Computed values

Within r²SCAN, YAg₁₆In₁₅Se₁₆S₁₆(201) surface (C2, monoclinic) is found to have a surface energy of 0.40 J/m².
BaHo₂FeS₅(102) surface (I4/mcm, tetragonal) was studied in r²SCAN, where its surface energy equals 0.58 J/m².
Within r²SCAN, the (101) surface of NaAg7Ta4Nb4O24 (I4mm) is found to have a surface energy of 1.03 J/m².
Within r²SCAN+rVV10, the (221) surface of La5Pb2As (Pbam) (remark: perhaps lowered by a distortion) is found to have a surface energy of 0.95 J/m².
The (110) surface of Au32TeS15 (P-43m) was studied in r²SCAN (remark: perhaps lowered by a distortion), where its surface energy equals 0.49 J/m².
Within r²SCAN+U+rVV10, the (010) surface of V2O3 (C2/c) is found to have a surface energy of 1.80 J/m².
Within r²SCAN, the (100) surface of La8V7MoO32 (P1) (remark: may be polar) is found to have a surface energy of 0.56 J/m².
Within r²SCAN, FeRh₄Si₂(11-20) surface (R-3m, rhombohedral) is found to have a surface energy of 2.01 J/m².
Lu₄Zr₃O₁₂(111) surface (P-1, triclinic) was studied in r²SCAN, where its surface energy equals 1.01 J/m².
monoclinic double perovskite Sr₂GdTaO₆(001) surface was studied in r²SCAN, where its surface energy equals 1.16 J/m².
Within r²SCAN, the (110) surface of Ag4TeO5 (C2/c) is found to have a surface energy of 0.68 J/m².
InAl₂Sb₃(101) surface (Cc, monoclinic) was studied in r²SCAN, where its surface energy equals 0.58 J/m².